DFT results

formula  space group  case  functional  remark  result
wurtzite AlN  -  Zr–N defect pair (Zr_Al–N_i), ground-state structure at each charge state q  hybrid DFT (HSE06)  not checked against measurements  relaxation volume (charge +1, Fermi level at the valence band top) 18.1 Å³; relaxation volume (charge +1, Fermi level at the conduction band bottom) 25.1 Å³; slope of the formation energy with tensile biaxial strain in the (001) plane (charge +1, Fermi level at the valence band top) -385 meV/%; slope of the formation energy with tensile strain under uniaxial stress along [100] (charge +1, Fermi level at the valence band top, minimum over orientations) -175 meV/%; slope of the formation energy with tensile strain under uniaxial stress along [100] (charge +1, Fermi level at the valence band top, maximum over orientations) -70 meV/%
beta-Si3N4  P63/m  C on Si's site next to Ti on Si's site, in its lowest form at each charge  DFT (r2SCAN)  not checked against measurements  relaxation volume (charge 0) -4.2 Å³; slope of the formation energy with tensile biaxial strain in the (001) plane (charge 0) 133 meV/%; slope of the formation energy with tensile strain under uniaxial stress along [100] (charge 0, minimum over orientations) -42 meV/%; slope of the formation energy with tensile strain under uniaxial stress along [100] (charge 0, maximum over orientations) 82 meV/%
diamond-cubic Ge  -  Cd at a substitutional site (Cd_Ge), ground-state structure at each charge state q  hybrid DFT (HSE06)  -  relaxation volume (charge -1, Fermi level at the valence band top) 11.6 Å³; relaxation volume (charge -1, Fermi level at the conduction band bottom) 3.5 Å³; slope of the formation energy with tensile biaxial strain in the (001) plane (charge -1, Fermi level at the valence band top) -68 meV/%; slope of the formation energy with tensile strain under uniaxial stress along [110] (charge -1, Fermi level at the valence band top, minimum over orientations) -58 meV/%; slope of the formation energy with tensile strain under uniaxial stress along [110] (charge -1, Fermi level at the valence band top, maximum over orientations) -9 meV/%
monoclinic Ga2O3  -  Be–Si defect pair (Be_Ga–Si_Ga), ground-state structure at each charge state q  hybrid DFT (HSE06)  not checked against measurements  relaxation volume (charge 0) -12.5 Å³; slope of the formation energy with tensile biaxial strain in the (001) plane (charge 0) 176 meV/%; slope of the formation energy with tensile strain under uniaxial stress along [100] (charge 0) 14 meV/%
α-Al2O3  -  Y–Zn defect pair (Y_Al–Zn_Al), ground-state structure at each charge state q  DFT (r2SCAN)  not checked against measurements  relaxation volume (charge +1, Fermi level at the valence band top) 17.3 Å³; relaxation volume (charge +1, Fermi level at the conduction band bottom) 25.2 Å³
hexagonal La2O3  P-3m1  Y on La's site next to a vacancy of O, in its lowest form at each charge  DFT (r2SCAN)  not checked against measurements  relaxation volume (charge +1, Fermi level at the valence band top) -2.1 Å³; relaxation volume (charge +1, Fermi level at the conduction band bottom) -1.8 Å³
Au  Fm-3m  Mg on Au's site next to a vacancy of Au, in the lowest form on its migration path  DFT (r2SCAN)  a rival form or path lies close; the same calculation in PBEsol missed its lab check  relaxation volume -8.6 Å³
sinoite (Si2N2O)  -  C–P defect pair (C_N–P_Si), ground-state structure at each charge state q  DD-r2SCAN  the pair may not be bound; not checked against measurements  relaxation volume (charge -2, Fermi level at the valence band top) 14.6 Å³; relaxation volume (charge -2, Fermi level at the conduction band bottom) -5.6 Å³; slope of the formation energy with tensile biaxial strain in the (001) plane (charge -2, Fermi level at the valence band top) -270 meV/%; slope of the formation energy with tensile strain under uniaxial stress along [100] (charge -2, Fermi level at the valence band top) -76 meV/%
cuprite Cu2O  -  Cl–vacancy defect pair (Cl_O–V_O), ground-state structure at each charge state q  hybrid DFT (HSE06)  not checked against measurements  relaxation volume (charge -1, Fermi level at the valence band top) -9.8 Å³; relaxation volume (charge -1, Fermi level at the conduction band bottom) -13.6 Å³; slope of the formation energy with tensile biaxial strain in the (001) plane (charge -1, Fermi level at the valence band top, minimum over orientations) 9 meV/%; slope of the formation energy with tensile biaxial strain in the (001) plane (charge -1, Fermi level at the valence band top, maximum over orientations) 46 meV/%; slope of the formation energy with tensile strain under uniaxial stress along [110] (charge -1, Fermi level at the valence band top, minimum over orientations) -44 meV/%; slope of the formation energy with tensile strain under uniaxial stress along [110] (charge -1, Fermi level at the valence band top, maximum over orientations) 75 meV/%
BN  F-43m  Mg atom occupying a B lattice site (Mg_B), ground-state structure at each charge state q  HSEsol  not checked against measurements  relaxation volume (charge +1, Fermi level at the valence band top) 9.8 Å³; relaxation volume (charge +1, Fermi level at the conduction band bottom) 10.3 Å³; slope of the formation energy with tensile biaxial strain in the (001) plane (charge +1, Fermi level at the valence band top, minimum over orientations) -418 meV/%; slope of the formation energy with tensile biaxial strain in the (001) plane (charge +1, Fermi level at the valence band top, maximum over orientations) -374 meV/%; slope of the formation energy with tensile strain under uniaxial stress along [110] (charge +1, Fermi level at the valence band top, minimum over orientations) -234 meV/%; slope of the formation energy with tensile strain under uniaxial stress along [110] (charge +1, Fermi level at the valence band top, maximum over orientations) -189 meV/%
m-HfO2  -  In–Ta defect pair (In_Hf–Ta_Hf), ground-state structure at each charge state q  DD-r2SCAN  not checked against measurements  relaxation volume (charge -1, Fermi level at the valence band top) 3.0 Å³; relaxation volume (charge -1, Fermi level at the conduction band bottom) 1.8 Å³
quartz-type GeO2  -  F interstitial (F_i), in the most stable geometry along its diffusion pathway  DFT (PBEsol)  a rival form or path lies close; not checked against measurements  relaxation volume (charge +1, Fermi level at the valence band top) 8.2 Å³; relaxation volume (charge +1, Fermi level at the conduction band bottom) 13.2 Å³